| Compound | Symmetry | Case | Functional | Remark | Result |
|---|---|---|---|---|---|
| the reaction Al(CH3)3* → Al(CH3)2* + CH3* on Al/Rh-terminated RhAl(110) precovered with 15.8 Al per nm² | - | 1.01 nm² cell | RPBE//rev-vdW-DF2 | the surface itself rearranges | activation barrier from the adsorbed reactant 0.02 eV; reverse activation barrier from the separately adsorbed products 0.34 eV; energy of the transition state relative to the gas-phase reactant -0.24 eV |
| cubic Y2O3 | Ia-3 | Si on Y's site next to a vacancy of Y, charge -1, spin 1/2, on the Y site with 6 O at a mean 2.28 Å and the Y site with 6 O at a mean 2.28 Å, about C1 symmetry, nucleus: Y with 6 O at 2.19 to 2.53 Å, 2.19 Å from the atom with the most spin | PBEsol on HSE06 geometries | this charge is never the stable one; the isotropic part lacks core polarization | isotropic ⁸⁹Y hyperfine coupling a 8.02 MHz; axial ⁸⁹Y hyperfine coupling b (A∥ = a + 2b) -0.13 MHz |
| monoclinic HfO2 | - | N-In pair (N_O–In_Hf), charge +3, spin 1/2, on the O site with 3 Hf at a mean 2.08 Å, about C1 symmetry, nucleus: Hf with 7 O at 2.03 to 2.31 Å, 3.1 Å from the atom with the most spin | r2SCAN on HSE06 geometries | - | net spin on the atom (in its Voronoi cell) 0.010 electrons |
| β-Si3N4(0001) (NH2: 6.0 nm⁻², NH: 6.0 nm⁻²) | - | etch step (*N)SiF3 + SF4(g) → *N(SF3) + SiF4(g) (SF4 breaking the last Si-N back bond; once the site has reacted with 2 HF; the site also has a dative bond), 1.50 nm² slab model | rev-vdW-DF2//r2SCAN+rVV10 | r2SCAN+rVV10 missed its lab check on barriers; a higher saddle may lie on the way; other bonds change too; the reference surface relaxed to a lower form; the saddle covers only a later part of the step | activation barrier (from the adsorbed state) 1.69 eV; transition-state energy (relative to the separated reactants) 1.10 eV |
| cubic In2O3 | - | H-N pair (H_i–N_O), μ_tot(q = +1) = 1 μB, μ_tot(q = 0) = 0 μB, q = 0 in a metastable atomic configuration | HISS | one charge is never the lowest (negative U); such values missed their lab check | relaxation energy (charge +1, from the geometry of charge 0) 1.17 eV; Huang Rhys factor (charge +1, from the geometry of charge 0) 36; effective phonon energy (charge +1, along the +1/0 configuration coordinate) 29 meV; relaxation energy (charge 0, from the geometry of charge +1) 1.33 eV; Huang Rhys factor (charge 0, from the geometry of charge +1) 33; effective phonon energy (charge 0, along the +1/0 configuration coordinate) 37 meV |
| Ga-Zn-O in the amorphous phase (Ga:Zn at. ratio 2:1) | - | O atom (neighbours Zn at 1.95 Å (which has 4 O), Ga at 2.02 Å (4 O), Zn at 2.05 Å (4 O), Zn at 2.12 Å (4 O); 3.97 Å from the defect) at an O vacancy (charge +2; the missing O was bonded to 3 Ga; nearest metals Ga at 2.5 Å, Ga at 3.3 Å, Zn at 3.3 Å, Zn at 3.4 Å and Ga at 3.5 Å) | HSE06 on r2SCAN geometries | such values missed their lab check; a learned potential made the glass; includes a lasting rearrangement of the glass | quadrupole coupling C_Q of ¹⁷O -4.11 MHz; field-gradient asymmetry η 0.42 |
| reaction Si3H8* + Br* → SiH3SiH2SiH2* + HBr* on Si-terminated tetragonal MoSi2(112) precovered with 6.5 Br per nm² | - | lateral cell area: 1.24 nm² | harmonic transition-state theory on RPBE//rev-vdW-DF2 | the surface itself rearranges; the layer has a lower arrangement that the search missed; the barrier may be too high, as the path starts above the reactants' lowest state; the layer rearranges into a higher form than its reference, and a lower one may exist | log10 of the forward rate constant in s⁻¹ (200 °C, per site at unit coverages) -19.4; log10 of the forward rate constant in s⁻¹ (300 °C, per site at unit coverages) -13.9; log10 of the forward rate constant in s⁻¹ (400 °C, per site at unit coverages) -10.1 |
| reaction Ni(CH2CHCH2)2* → Ni(CH2CHCH2)(CH2CCH2)* + H* on Ni-terminated δ-Ni2Si(100) (axes b < a < c) precovered with 5.7 Cl per nm² | - | lateral cell area: 1.05 nm² | harmonic transition-state theory on RPBE//rev-vdW-DF2 | the layer rearranges into a higher form than its reference, and a lower one may exist; DFT didn't follow the whole path; may be too fast, as any rise to the separated fragments isn't counted | log10 of the reaction probability per collision from the gas (300 °C, if the layer doesn't block it) -21.0 |
| an O vacancy near the interface of SiO2 on Ge(001) | - | 5.3 Å into the amorphous SiO2 from interface 2, at a site bonded to 2 Si | DFT-r2SCAN | one site in one model; shallow levels aren't counted | stable charge across the gap of Ge 0.00 e |
| fcc Ir Σ27 (1 -4 1)/(-11 -4 5) asymmetric grain boundary (θ = 35.4°) with interstitial C | - | site at rank 134 of 148 in descending stability according to a machine-learned interatomic potential, solute atoms per area 1.06 nm⁻² | PBEsol + Landauer transport | the same calculation in r2SCAN missed its lab check on pure metals' clean boundaries | specific resistance added to the clean boundary's 0.009 fΩ m²; specific resistance 0.620 fΩ m²; mean electron reflection probability (incident from the (1 -4 1) grain) 56.3 %; mean electron reflection probability (incident from the (-11 -4 5) grain) 55.6 %; Landauer conductance per area 0.9032 ×10¹⁵ S/m² |
| hexagonal La2O3 | - | Cr dopant on a La site (Cr_La), charge 0, spin 3/2, about Cs symmetry, nucleus: O with 1 Cr at 1.94 Å and 3 La at 2.47 to 2.54 Å, 1.94 Å from the atom with the most spin | DFT-HSE06 | - | net p spin on the atom (in its PAW sphere) 0.008 electrons |
| clean Si(001)-2×1, calculated in a cell of four dimers | - | neutral S atom on Si's site, 1.18 nm² cell | r2SCAN+rVV10 | this method missed its lab check | segregation energy from the ninth atomic layer to the top atomic layer (negative if favourable) -3.12 eV; segregation energy from the ninth atomic layer to the second atomic layer (negative if favourable) -1.23 eV; segregation energy from the ninth atomic layer to the third atomic layer (between the dimer rows) (negative if favourable) -0.20 eV; segregation energy from the ninth atomic layer to the third atomic layer (under a dimer row) (negative if favourable) -1.24 eV |
| [Cu(C6H15NO3)(H2O)]²⁺(aq) + e⁻ ⇌ [Cu(C6H15NO3)(H2O)]⁺(aq) | - | ligand, in any protonation state: triethanolamine | ωB97M-V/SMD//B3LYP-D4 with 12 explicit outer waters | the method's mean absolute error on like measurements is 0.19 V | standard reduction potential vs SHE 0.04 V |
| reaction Mo(N(CH3)2)4* → Mo(N(CH3)2)3* + N(CH3)2* on Mo(110) precovered with 5.7 CH3 per nm² | - | lateral cell area: 1.75 nm² | optB88-vdW//rev-vdW-DF2 | the same calculation in rev-vdW-DF2 missed its lab check on clean surfaces' barriers | activation barrier from the adsorbed reactant 0.52 eV; energy of the transition state less that on the clean surface, both relative to the gas 3.56 eV |
| c-BN | - | Ni dopant on a B site (Ni_B), M_tot = 2 μ_B at q = +1, M_tot = 3 μ_B at q = 0 | HISS | this method missed its lab check | transition level above valence band (+1/0) 0.25 eV; transition level below conduction band (+1/0) 6.41 eV |
| (2,4-dimethylpentadienyl)(ethylcyclopentadienyl)ruthenium adsorbed on bare W(110) | - | coverage 0.88 per nm², intact | r2SCAN+rVV10 | this method missed its lab check; partly dissociated, with a bond stretched by over 18% | adsorption energy (negative if bound) -4.55 eV |